Calculations on a freestanding anatase (I41/amd) TiO₂ (100) slab with 8 cation layers (2×1 surface supercell (72 Å²), each surface carrying 3 additional O as peroxo species) with PBEsol on r²SCAN+rVV10 geometries (remark: not checked against measurements; these methods wrongly put other TiO2 phases below rutile) yield a ΔE vs. bulk rutile (P42/mnm) + free O₂ at 0 K of 233.3 meV per cation and an excess energy of the underlying bulk polymorph over bulk rutile (P42/mnm) of -63.4 meV per cation.
With DFT-r2SCAN, we obtain for a V_O center in theta-Al₂O₃ (O site with Al coordination number 3 and average bond distance 1.83 Å, supercell moment 1 μB for charge +1, 0 μB for charge 0, metastable atomic arrangement for charge 0) (remark: one charge is never the lowest (negative U)) a generalized coordinate change ΔQ, charge states +1/0 of 2.13 amu^½ Å and a largest single-atom relaxation between charge states +1 and 0 of 0.24 Å.
With DFT-r2SCAN, we obtain for O at an interstitial site in amorphous In-Ga-Zn oxide (In:Ga:Zn = 3:2:1 at. ratio) (charge -2, as an oxide ion, with O bonded to Ga at 1.82 Å, Ga at 1.90 Å, In at 2.46 Å) (remark: a learned potential made the glass) a highest harmonic vibrational frequency of the defect atoms (host fixed) of 672 cm^-1 and a q_Bader of that O of -1.33 e.
With r²SCAN with half a core hole, we obtain for the O atom (of those within 4 Å) whose 1s level changes most at an O vacancy (charge +2) in low-density a-InGaZnO₄ (ρ = 5.24 g/cm³) (remark: such values missed their lab check; a learned potential made the glass; some sites aren't minima in HSE06; most sites include a lasting rearrangement of the glass) a highest of 35 site-resolved oxygen K-edge absorption centroids (taken from 528 to 548 eV, spectra broadened by 1 eV and calibrated to the experimental ZnO peak) of 539.52 eV, a 1σ scatter in the centre of gravity of the oxygen K-edge absorption among 35 sites of 0.36 eV, a mean O K-edge absorption centroid energy of the 3 O atoms bonded to 1 Ga and 2 Zn (window 528–548 eV, broadening 1 eV, energy scale calibrated to the measured peak of ZnO) of 539.00 eV, a mean O K-edge absorption centroid energy of the 3 O atoms bonded to 2 In and 1 Ga (window 528–548 eV, broadening 1 eV, energy scale calibrated to the measured peak of ZnO) of 538.55 eV, an O K-edge NEXAFS centroid position (528 to 548 eV, broadened by 1 eV, energy axis calibrated on the experimental ZnO peak, mean of the 3 absorbing sites with a first coordination shell of 2 In, 1 Ga and 1 Zn) of 538.52 eV and a mean O K-edge absorption centroid energy of the 4 O atoms bonded to 2 In and 1 Zn (window 528–548 eV, broadening 1 eV, energy scale calibrated to the measured peak of ZnO) of 538.36 eV.
Calculations on a W_Si center in hafnon (HfSiO₄) (each chemical potential set to the energy per atom of the pure element) with DFT-HSE06 (remark: a hybrid suits this metal reservoir poorly; not checked against measurements) yield a defect formation energy with EF halfway between the VBM and CBM of 5.71 eV, a ground-state defect charge for EF − EV = Eg/2 of 1 e, a formation energy at the VBM for charge state +2 of -1.33 eV, a formation energy at the VBM for charge state +1 of 2.09 eV, a formation energy at the VBM for charge state 0 of 6.50 eV and a formation energy at the VBM for charge state -1 of 12.05 eV.
With RPBE//rev-vdW-DF2, we obtain for Rh(100) with adsorbed CH₃CHCHC (remark: the same calculation in rev-vdW-DF2 missed its lab check) an energy of formation from CH₄(g) and H₂(g) of 4.11 eV.
Calculations on an O atom (bonded to 2 In and 2 Ga; 3.83 Å from the defect) at an O vacancy (charge 0; the missing O was bonded to 2 In and 2 Ga; nearest metals In at 2.0 Å, Ga at 2.0 Å, Ga at 2.4 Å, In at 2.9 Å and In at 3.4 Å) in amorphous In-Ga oxide (In:Ga = 1:1) with DFT-r2SCAN (remark: such values missed their lab check; a learned potential made the glass) yield a nuclear quadrupole coupling constant C_Q of ¹⁷O of -3.31 MHz and a η (EFG) of 0.35.
With r²SCAN ΔSCF on r²SCAN+rVV10 geometries, we obtain for an F atom (bonded to Mo; accepting 2 H bonds from N) of intact adsorbed MoF6 on β-Si₃N₄(0001) (6.0 OH/nm², 6.0 NH/nm²) (adsorbed at an areal density of 0.67/nm²) (remark: not checked against measurements; the surface is metastable, as it has a lower form; a bond of the surface opens; less sure, as electrons probably drifted into a level that the hole pulls down) a ΔBE(F 1s) vs. F bonded to Mo in MoF₆(g) of -3.50 eV and a final-state component ΔE_final of the F 1s shift from F bonded to Mo in MoF₆ gas of -1.23 eV.
With r²SCAN on r²SCAN+rVV10 geometries, we obtain for intact adsorbed GaMe on OH-terminated α-cristobalite SiO₂(101) bearing 4.9 single Si–OH groups per square nanometer (adsorbed at an areal density of 0.61/nm²) (remark: at best metastable, as a reacted form is lower) a vacuum-level shift upon adsorption (vs. the adsorbate-free surface) of 0.00 eV.
With PBEsol ΔSCF on r²SCAN+rVV10 geometries, we obtain for an O atom (in Cl2MoO; bonded to Mo, and to Si and Co of the surface) of reacted MoOCl4 (split into Cl2MoO (on Co and Si), Cl (on Si) and Cl (on Co and Si)) on adsorbate-free CoSi₂(111) cut to expose an intact Si-Co-Si sandwich layer (adsorbed at an areal density of 0.91/nm²) (remark: its lab check passed, but had no case like this; other products may be lower) an EB(O 1s) (EF = 0, calibrated to one experimental line) of 530.75 eV.
With DD-PBE0 on HSE06 geometries, we obtain for a Moᵢ center in GaN (charge +3, spin 3/2, about Cs symmetry, nucleus: Mo with 6 N at 2.04 to 2.45 Å and 5 Ga at 2.44 to 2.69 Å, part of the defect and with the most spin) a N↑ − N↓ in the atom's Voronoi cell of 2.082 electrons.
With LAK ΔSCF on r²SCAN geometries, we obtain for a Ga atom (neighbours O at 1.87, 1.89, 1.95 and 1.98 Å; H at 1.93 Å; nearest metal In at 3.03 Å; 1.93 Å from the defect) at an O vacancy with one H 2.6 Å away (charge -1; as H on metal; the missing O was bonded to 3 In and 1 Ga; the metals nearest to the vacant site are In at 1.7 Å, Ga at 2.2 Å, In at 2.2 Å, Ga at 2.5 Å and Ga at 3.5 Å) in amorphous In-Ga-O with In:Ga = 2:1 (remark: not checked against measurements; a learned potential made the glass; metals trap two of the electrons, and in HSE06 such forms are almost never as stable as charge +1; without the cell's charged background, about 0.2 eV higher per unit of positive charge) an EB(Ga 2p) − ⟨EB(Ga 2p, defect-free film)⟩ of 0.16 eV.
With ωB97X-D3(BJ), we obtain for an intermediate of the gas-phase ligand exchange MgCp2 + AlH3 → MgHCp + AlH2Cp (singlet, with both the old and the new bonds) a d(Mg–C) for the bond broken by the reaction of 2.36 Å, a Mayer bond order of the reaction's scissile Mg–C bond of 0.74, a d(Al–H) for the bond broken by the reaction of 1.65 Å, a Mayer bond order of the reaction's scissile Al–H bond of 0.53, a distance between the Mg and H atoms that become bonded in the reaction of 1.80 Å and a Mayer bond order of the Mg–H bond formed in the reaction of 0.41.
With rev-vdW-DF2, we obtain for the reaction HI* → H* + I* on Ni-terminated δ-Ni2Si(100) (axes b < a < c) precovered with 6.7 I per nm² (supercell area of 1.05 nm²) (remark: not checked against measurements) a ΔE_rxn (species adsorbed separately) of -0.69 eV.
Calculations on an In atom (bonded to 4 O at 2.04 to 2.08 Å) in amorphous In-Zn-O with In:Zn = 1:3 (defect-free, melt-quenched sample 7) with DFT-r2SCAN (remark: such values missed their lab check, which had only other elements; a learned potential made the glass) yield a ¹¹⁵In nuclear quadrupole coupling constant (C_Q) of -182 MHz and a η (EFG) of 0.73.
With r²SCAN+rVV10, we obtain for the reaction Sb2(g) → Sb2* (adsorption of a growth species) on H-passivated InP(001) 2×2 surface (H coverage of one per dimer, A = 1.39 nm²) (remark: not checked against measurements) an E_adsorption (negative means bound) of -1.24 eV.
Calculations on an extra Ge atom in porous organosilicate glass (SiCOH) with two methyl groups to three Si (charge +1, Fermi level at mid-gap, mean over cells' lowest sites) with HSE06 on r²SCAN geometries (remark: not checked against measurements; the glass is a bond-switching model) yield a formation energy with μ_Ge set to the energy of an isolated Ge atom of -0.82 eV.
With harmonic transition-state theory on RPBE//rev-vdW-DF2, we obtain for CHNH₂* → CNH₂* + H* on Al/Cu-terminated η2-CuAl(001) (axes b < c < a) a log10(k1/s⁻¹), forward step, T = 200 °C of 0.1, a log10(k1/s⁻¹), forward step, T = 300 °C of 2.6, a log10(k1/s⁻¹), forward step, T = 400 °C of 4.3 and a 300 °C reverse rate constant per site at unit coverages, log10(k/s⁻¹) of 10.5.
Calculations on InAlP₂ (P-4m2) with Si replacing 3.12% of the P atoms, i.e. 6.8×10²⁰ Si atoms per cm³ (ordered alloy, periodic array of neutral dopants, at the undoped r2SCAN lattice, site symmetry mm2) with DFT-r2SCAN (remark: not checked against measurements) yield a mean NN distance dNN of Si of 2.513 Å, a min. NN distance of Si of 2.422 Å, a longest bond distance from Si to its first coordination shell of 2.603 Å, a distance of Si from the ideal lattice position of 0.09 Å, a magnetic moment per dopant atom of 0.96 Bohr magnetons and a mean radius R1 of the replaced atom's first coordination shell in the dopant-free host of 2.463 Å.
Calculations on a Zn atom (with a share of the trapped electrons; neighbours O at 1.97, 2.09 and 2.11 Å; nearest metal Zn at 2.42 Å; 1.53 Å from the defect) at an O vacancy with one H 4.2 Å away (charge -1; as H on metal; the missing O was bonded to 4 Zn; the metals nearest to the vacant site are Zn at 1.5 Å, Zn at 1.7 Å, In at 2.1 Å, Zn at 2.7 Å and Zn at 3.3 Å) in amorphous In-Ga-Zn-O (In:Ga:Zn = 1:1:4) with r²SCAN ΔSCF (remark: not checked against measurements; a learned potential made the glass; it may ionize in a larger cell; metals trap two of the electrons, and in HSE06 such forms are almost never as stable as charge +1; without the cell's charged background, about 0.2 eV higher per unit of positive charge) yield an EB(Zn 2p) − ⟨EB(Zn 2p, defect-free film)⟩ of -0.28 eV.
Calculations on a Ga atom (bonded to 5 O; 3.98 Å from the defect) at an O vacancy (charge +2; the missing O was bonded to 1 In, 1 Ga and 1 Zn; nearest metals Zn at 2.3 Å, In at 2.4 Å, Ga at 2.6 Å, In at 3.0 Å and In at 3.2 Å) in amorphous In-Ga-Zn-O (In:Ga:Zn = 2:3:1) with DFT-r2SCAN (remark: not checked against measurements; a learned potential made the glass; includes a lasting rearrangement of the glass; without the cell's charged background, about 0.2 eV higher per unit of positive charge; with the core hole its sign may differ) yield a Ga 1s binding energy shift in the initial-state approximation, relative to the Ga mean in the pristine film of 0.60 eV and an initial-state Ga 1s core-level binding energy shift relative to the same atom in the defect-free structure of 0.20 eV.
Calculations on a Fᵢ-Ca_Hf pair in monoclinic HfO₂ (total spin moment of 1 μB in the -2 charge state and 0 μB in the -3 charge state, with a metastable structure in the -2 charge state) with DFT-HSE06 (remark: one charge is never the lowest (negative U); from an extrapolated curve; such values missed their lab check) yield a reorganization energy in charge state -2, from the optimized geometry of charge state -3 of 1.47 eV and a S (q = -2, from the q = -3 geometry) of 43.
With PBEsol ΔSCF on r²SCAN+rVV10 geometries, we obtain for an F atom (bonded to Si of the surface; F-surface Si 1.61 Å) of reacted XeF2 (split into Xe (with no bond to the surface) and 2 × F (on Si)) on chlorine-terminated silicon (111) with one chlorine atom on each outermost silicon atom (adsorbed at an areal density of 0.87/nm²) (remark: its lab check passed, but had no case like this; other products may be lower) a F 1s binding energy (referenced to the vacuum level of the adsorbate-free surface, calibrated to one measured line) of 690.41 eV.
With LAK ΔSCF on r²SCAN geometries, we obtain for an O atom (of a hydroxyl; neighbours Ga at 1.87 Å (which has 4 O), Zn at 2.16 Å (5 O); H at 0.971 Å; 0.97 Å from the defect) at interstitial H (charge -1; as a hydroxyl; nearest metals Ga at 2.3 Å, Zn at 2.6 Å, Zn at 2.7 Å, Ga at 2.7 Å and Ga at 3.4 Å) in amorphous Ga-Zn-O with Ga:Zn = 1:5 (remark: a learned potential made the glass; metals trap two of the electrons, and in HSE06 such forms are almost never as stable as charge +1; without the cell's charged background, about 0.2 eV higher per unit of positive charge) an EB(O 1s) − ⟨EB(O 1s, defect-free film)⟩ of 1.16 eV.